[DFT-PBEsol] Sr3YAl8 (P3m1, no. 156): formation energy per atom = -0.3 eV/atom
[DFT-r2SCAN] AgGeBi (P3m1) (remark: doubtful: the cell's symmetry or starting geometry may have kept it from a lower structure; without LO-TO splitting): highest phonon wavenumber at q = 0 (without LO–TO splitting) = 170 cm^-1
[r2SCAN+SOC] PbLaS2F (P4/nmm, no. 129) (remark: doubtful: the gap is so narrow that the bands may be inverted): me* = 0.49 m₀
[DFT-HSE06] SrYPt2Zn2 (P-3m1, no. 164): minimum optical phonon frequency ω_min at the Γ point (imaginary modes negative) = 61.60 cm^-1